formula & space group & system & theory & remark & result \\
\hline
Al-terminated θ-CuAl2(110) / 4 atomic planes of rock-salt TiN(001) / Al-terminated θ-CuAl2(110) junction & - & listed from the bottom up, matched at 5:12:5 surface cells, strained by up to 2.8%, each crystal's close-packed rows turned from the last one's by 16° then 16° & r2SCAN + Landauer transport & this method missed its lab check on sharp joins of pure metals; an idealized interface; may not be converged; a lower structure may exist & resistance-area product 3.13 fΩ m²; average probability of electron reflection 73.7 %; Landauer conductance divided by cross-sectional area 0.2351 ×10¹⁵ S/m² \\
hydroxylated α-Al$_{2}$O$_{3}$ substrate, (0001) face, bridging OH site density 15.3 nm⁻² & - & reaction O-AlMe2* + O3 → O-AlMe(CH2-OOOH)* (oxidant's insertion; following O-H* + AlMe3 → O-AlMe2* + CH4; the grafted Al is bonded to one O and one OH of the surface), 1.37 nm² cell & rev-vdW-DF2//r2SCAN+rVV10 & not checked against measurements; an electron probably moves on adsorption; its electronic state is in doubt; the surface has already gained unpaired spins & E$_{ads}$ before reaction (negative = bound) -0.82 eV \\
aqueous conversion of [NiF2(OH)(H2O)3]⁻ (distorted octahedral, triplet) to [NiF2(OH)(H2O)]⁻ (tetrahedral, triplet) & - & balanced by liquid water & ωB97M-V/SMD//B3LYP-D4 with no outer waters & not checked against measurements & ΔG⦵ at 25 °C 10.3 kJ mol⁻¹ \\
amorphous Si$_{2}$N$_{2}$O functionalized with NH$_{2}$ at 1.7/nm², OH at 3.4/nm² and NH at 3.4/nm² & - & SiH4 adsorbed, 1.18 nm² cell, gas at 10 Pa & transition-state theory on r2SCAN+rVV10 & not checked against measurements; one patch of a glass that a learned potential made; the slab has a lower form & lg θ$_{eq}$ for molecular adsorption at 250 °C, with no reactions considered -7.9 \\
reaction Ir(C2H4)2(acac)(g) + 1/6 Zn(C2H5)2(g) → Ir(s) + 1/6 Zn(g) + 2 C2H4(g) + 11/6 C2H2(g) + 2 CO(g) + 5/2 H2(g) & - & acac: acetylacetonate & rev-vdW-DF2 & this method missed its lab check, putting depositions too far uphill & E$_{elec}$(products) − E$_{elec}$(reactants) 7.51 eV; ΔG$_{rxn}$ (200 °C, each gas at 1 bar) 1.43 eV; ΔG$_{rxn}$ (300 °C, each gas at 1 bar) 0.36 eV; ΔG$_{rxn}$ (400 °C, each gas at 1 bar) -0.71 eV \\
substitutional ruthenium on an zirconium site in a-Ni$_{50}$Zr$_{50}$ & - & mean over sites & DFT-r2SCAN & not checked against measurements; a learned potential made the glass; only 1 site gave a value; sites were chosen for an easy hop of the host's atom & E$_{bind}$ to an adjacent Zr vacancy (> 0 for attraction) -0.18 eV; vacancy-mediated migration barrier into an adjacent Zr vacancy 0.90 eV \\
reaction Ru(C6H6)(chd)* → Ru(chd)* + C6H6* on Ru(0001) precovered with 5.0 O per nm² & - & 1.59 nm² cell, chd: 1,3-cyclohexadiene & r2SCAN+rVV10//rev-vdW-DF2 & the same calculation in rev-vdW-DF2 missed its lab check on clean surfaces' barriers; DFT didn't follow the whole path; the saddle is mainly another motion than the bond's breaking & activation barrier relative to the adsorbed reactant 1.22 eV \\
wurtzite Ga$_{0.75}$Sc$_{0.25}$N doped with O (6.25% of anion sites), charge-compensated by cation vacancies (2.08% of cation sites) & - & stress-free, one quasi-random Ga35Sc12N45O3 cell, single domain & DFT-PBEsol & the same calculation in r2SCAN+rVV10 missed its lab check & piezoelectric coefficient d$_{33}$ 10.3 pm/V; piezoelectric coefficient d$_{31}$ -4.3 pm/V; piezoelectric coefficient d$_{15}$ -3.9 pm/V; d$_{33,f}$ with in-plane substrate clamping, along c 6.27 pm/V \\
zinc indium gallium oxide ZnInGaO$_{4}$ & R3m & Au$_{Zn}$ center, ordered model, charge +1, no free-carrier scattering, 1e20 defects/cm³, averaged over directions & PBEsol (partly with r2SCAN force constants) + T-matrix and Boltzmann transport & the same calculation in r2SCAN missed its lab check on dopants that give free carriers; the defect's scattering is probably a little low; the real, disordered material conducts heat much less well & κ$_{lat}$(200 K) 25.2 W/(m K); κ$_{lat}$(400 K) 12.3 W/(m K); κ$_{lat}$(600 K) 8.22 W/(m K) \\
the gas-phase dissociative electron attachment e⁻ + HfCp2Br → HfCpBr + Cp⁻ & - & - & r2SCAN-D4//ωB97X-D3(BJ) & not checked against measurements; a ground state's spin is unsure & thermodynamic threshold (T = 0 K) 2.83 eV \\
Sn-substituted rutile TiO$_{2}$ (3 Sn_Ti per 8-f.u. cell) & - & one quasi-random cell, stress-free, space group Imm2 & r2SCAN+rVV10 & not checked against measurements; functionals give different space groups & O contribution to the valence band maximum 0.99; Ti weight at the conduction band minimum (CBM) 0.86; O weight at the conduction band minimum (CBM) 0.08; Sn weight at the conduction band minimum (CBM) 0.07 \\
CuAl$_{2}$ intermetallic & I4/mcm & Cu$_{i}$ center & DFT-r2SCAN & this method missed its lab check on diffusion in compounds & in-plane migration energy E$_{m}$ (⊥ c) 1.35 eV; activation enthalpy of diffusion perpendicular to c, ΔH$_{f}$ + ΔH$_{m}$, at stoichiometry and 300 °C 2.57 eV; E$_{m}$ along c 0.72 eV; Q∥c (formation plus migration), stoichiometric crystal at 300 °C 1.95 eV \\
amorphous oxide with a metal composition of In:Ga:Zn = 4:2:3 & - & In atom (bonded to 5 O; 3.78 Å from the defect) at interstitial H (charge +1; as a hydroxyl; nearest metals Zn at 2.5 Å, In at 2.6 Å, Ga at 2.6 Å, In at 3.3 Å and Ga at 3.4 Å) & DFT-r2SCAN & such values missed their lab check, which had only other elements; a learned potential made the glass; includes a lasting rearrangement of the glass & QCC C_Q for In-115 211 MHz; EFG asymmetry parameter η 0.76 \\
C & Fd-3m & Ca on C's site, charge -2 & DFT-HSE06 & from a small supercell, whose images affect the defect strongly & distance between Ca and its 4 nearest C neighbours 1.94 Å; Ca–C stretching force constant for the 4 nearest C neighbors 27.1 eV/Å² \\
second transition state in the aqueous cleavage of the Sn-O bond of Sn(OH)3-OSi(OH)3 (a cluster model of a silicate of Sn) by HF with H3O⁺ & - & 3 further explicit waters, etchant at 1 mol/L, its parts already together, a path on which the metal first binds the new group; at this point: 2 H transfers & B3LYP-D4/C-PCM & - & r(Sn–O_leaving) 2.129 Å; unsigned wavenumber of the imaginary mode 622 cm^-1 \\
Si-N bond breaking by acid hydrolysis (H$_{3}$O⁺ in water, Si3N4 cluster model Si(NH$_{2}$)$_{2}$F-N(SiH$_{3}$)$_{2}$) & - & 3 further explicit waters, etchant at 1 mol/L, associative path & ωB97M-V/C-PCM//B3LYP-D4 & this method missed its lab check; the change with temperature is unreliable; probably overstates the barrier, as another protonated group would leave first; ωB97M-V's Si-N barriers are far below those from measured etch rates & per-bond log10 TST rate (rate in s⁻¹) for 1 M etchant at T = 80 °C 3.9; per-bond log10 TST rate (rate in s⁻¹) for 1 M etchant at T = 160 °C 5.0 \\
W(110) (clean surface) & - & reaction HfCp(NMe2)3 → C11H22HfN3* + H* (by C-H scission; HfCp(NMe2)3 = (cyclopentadienyl)tris(dimethylamido)hafnium) at a full inhibitor layer of trichloro(propyl)silane (bound by Si(nPr)Cl3 → SiC3H7* + 3 Cl*; 1.3 per nm²), 1.48 nm² cell, gas at 10 Pa & transition-state theory on rev-vdW-DF2//r2SCAN+rVV10 & not checked against measurements; assumes that the H is carried off; the inhibitors move aside, over an unknown barrier; with estimated vibrations & log₁₀ of the net reaction rate per surface site (s⁻¹) at 150 °C, side reactions ignored -2.9; log₁₀ of the net reaction rate per surface site (s⁻¹) at 250 °C, side reactions ignored -3.7; log₁₀ of the net reaction rate per surface site (s⁻¹) at 350 °C, side reactions ignored -4.2 \\
SiO$_{2}$(101) (α-cristobalite) with 4.9 F nm⁻² & - & ligand transfer F* + Hacac → acac* + HF, which hands acac to a top Si atom (originally bonded to 3 O and 1 F), 1.63 nm² cell & ωB97M-V//r2SCAN+rVV10 & r2SCAN+rVV10 missed its lab check on barriers; the product has a lower form & overall activation energy with desorption included, taken as the largest climb from any state to a later one 1.23 eV \\
the gas-phase dissociation AlCl2(NCO) → AlCl2 + NCO & - & - & r2SCAN-D4//ωB97X-D3(BJ) & not checked against measurements & BDE at 0 K 4.99 eV \\
Rb + Y system (two neutral atoms in free space) & - & lowest electronic state found & scalar-relativistic r2SCAN & - & energy of the second-lowest electron configuration found relative to the lowest at r = 3 Å 0.40 eV; energy of the second-lowest electron configuration found relative to the lowest at r = 3.25 Å 0.27 eV \\
gaseous OsOF2 & - & name: difluorooxoosmium & r2SCAN-D4//ωB97X-D3(BJ) & not checked against measurements & IP_vert 9.71 eV; adiabatic ionisation energy 9.54 eV; EA_v 1.62 eV; electron affinity (adiabatic) 2.26 eV; vertical photodetachment energy of the anion 2.83 eV \\
P + Ir system (two neutral atoms in free space) & - & lowest electronic state found, spin-unrestricted & scalar-relativistic r2SCAN & - & 2M_S at R = 0.6 Å 2; 2M_S at R = 0.7 Å 2; 2M_S at R = 0.8 Å 2; 2M_S at R = 0.9 Å 2; 2M_S at R = 1 Å 2; 2M_S at R = 1.1 Å 2 \\
TiAl3 & I4/mmm & Ta migration by the vacancy mechanism, on Al's site, paired with a vacancy of Al & optB86b-vdW on r2SCAN geometries & not checked against measurements; a lower, disordered structure isn't counted; an upper bound; activation energies built on it missed their lab check & E$_{m}$ in the (001) plane 1.31 eV; upper bound on the 3D migration barrier 1.82 eV; highest transition-state energy among the impurity hops, referenced to the ground-state impurity–vacancy complex 0.91 eV \\
NH$_{2}$/NH-terminated amorphous Si$_{3}$N$_{4}$ (4.3 NH$_{2}$/nm², 4.3 NH/nm²) & - & reaction benzotriazole → C6H4N3* + H* (by N-H scission, opening one of the surface's Si-N bonds), 1.16 nm² cell & r2SCAN+rVV10 & its edge-sharing tetrahedra may be unusually reactive; one patch of a glass that a learned potential made; the slab has a lower form & H–N bond length of the newly formed bond in the product 1.01 Å; N–Si bond length of the newly formed bond in the product 1.84 Å \\